{"compound": "α-In2Se3-type monolayer of Ga2S3 at the transition state of uniform reversal with its dipole opposite to the polar form's", "system": "the polar form is taken with its fourfold metal below and sixfold above, in an applied vertical field D/ε0, positive upward, atoms held fixed", "method": "DFT-PBEsol", "remark": "not checked against measurements", "relative energy at -2 V/nm (polar phase at the same field taken as zero) [meV per 5-atom cell]": 138.10, "relative energy at -1 V/nm (polar phase at the same field taken as zero) [meV per 5-atom cell]": 129.01, "relative energy at -0.4 V/nm (polar phase at the same field taken as zero) [meV per 5-atom cell]": 123.55, "relative energy at 0 V/nm (polar phase at the same field taken as zero) [meV per 5-atom cell]": 119.91, "relative energy at 0.4 V/nm (polar phase at the same field taken as zero) [meV per 5-atom cell]": 116.27, "relative energy at 1 V/nm (polar phase at the same field taken as zero) [meV per 5-atom cell]": 110.81}